Calculated properties

HSE06@PBE predicts that the (10-10) surface of wurtzite ZnSe (space group P63mc) (13.8 Å film) has a conduction band minimum below the vacuum level of 3.6 eV. Experiment gives ZnSe (cubic, F-43m) an electron affinity of 4.09 eV.
AM05 gives alpha-quartz SiO2 (0001) (10.9 Å film) a surface energy per unit area of 2.4 J/m². Experimentally, SiO2 (quartz, P3121) has a mean surface energy of 0.78 J/m² (powder).